First-principles data

* Ag1 In1 Mn2 Se4 (I-4, tetragonal): r²SCAN+rVV10 formation energy from the elements -0.70 eV/atom
* LaOsGe3 (I4mm): r²SCAN+rVV10 formation energy from the elements -0.57 eV/atom
* Zr3Al (Pm-3n): DFT-PBEsol formation energy from the elements -0.26 eV/atom
* S1 Si1 Y1 (P3m1, trigonal): DFT-PBEsol formation energy from the elements -1.41 eV/atom
* S2 Sc3 Te2 (C2/m, monoclinic): DFT-r2SCAN formation energy from the elements -1.79 eV/atom
* Zr4Mo (C2/m): DFT-r2SCAN formation energy from the elements 0.06 eV/atom
* Cs2PdC2 (P-3m1): r²SCAN+rVV10 formation energy from the elements -0.05 eV/atom
* Hf1 Te5 (Cmcm, orthorhombic): r²SCAN+D4 formation energy from the elements -0.51 eV/atom